Computed values

Compound & Symmetry & Method & E_f [eV atom⁻¹] & experiment \\
\hline
Pr4O3I4 & Pmm2 & rev-vdW-DF2 & -2.46 & - \\
rhombohedral MgTi3O6 & R-3 & r²SCAN+U & -3.12 & - \\
MgHf7C4N4 & R3m & DFT-LDA & -1.46 & - \\
hexagonal Ta3AsS6 & P63/mcm & DFT (PBEsol) & -0.90 & - \\
orthorhombic Ni2PtAl3 & Cmmm & r2SCAN meta-GGA & -0.67 & - \\
trigonal NbVC & P3m1 & r2SCAN meta-GGA & -0.51 & - \\
tetragonal Li2ZnF4 & P4122 & r2SCAN meta-GGA & -2.92 & - \\
tetragonal Y2NF3 & I-42d & r²SCAN+rVV10 & -3.64 & - \\
orthorhombic Ba2LaC10O3 & Pmmn & r2SCAN meta-GGA & -1.12 & - \\
tetragonal K2BaGa4Si8Te24 & P422 & r²SCAN+rVV10 & -0.36 & - \\
trigonal CoMnV5N7 & P3m1 & r2SCAN meta-GGA & -1.01 & - \\
tetragonal Lu5Ir4Ge10 & P4/mbm & r2SCAN meta-GGA & -0.77 & - \\
monoclinic PbZrO4 & P2/c & r2SCAN meta-GGA & -2.32 & - \\
tetragonal MgF2 (magnesium fluoride) & I41/amd & r²SCAN+rVV10 & -3.82 & MgF2 (sellaite, P42/mnm): formation enthalpy -1124.2 kJ/mol (298.15 K) \\
tetragonal LiSn2Te3 & P4/mmm & r2SCAN meta-GGA & -0.43 & - \\
monoclinic LiCo3O6 & C2/m & r2SCAN meta-GGA & -1.35 & - \\